Crystal & Space group & Method & Result \\
\hline
C20H17ClN2O4 & P1 & r²SCAN+rVV10 & pressure derivative of the band gap -34.2 meV/GPa; computed volume deformation potential of the band gap aV 0.46 eV; bulk modulus 13.6 GPa \\
BaGdCuSe3 & Cmcm & r²SCAN+rVV10 & pressure derivative of the band gap -24.1 meV/GPa; computed volume deformation potential of the band gap aV 1.24 eV; computed aV (lowest direct gap) 0.10 eV; volume scaling exponent of the magnetic moment 0.01; bulk modulus 51.7 GPa \\
C13H11NO4 & P-1 & r²SCAN+rVV10 & pressure derivative of the band gap -85.3 meV/GPa; computed volume deformation potential of the band gap aV 1.02 eV; computed aV (lowest direct gap) 1.02 eV; bulk modulus 12.0 GPa \\
Cs2TeSe4 & C2/m & r²SCAN+rVV10 & pressure derivative of the band gap -11.6 meV/GPa; computed volume deformation potential of the band gap aV 0.20 eV; computed aV (lowest direct gap) -0.25 eV; bulk modulus 17.4 GPa \\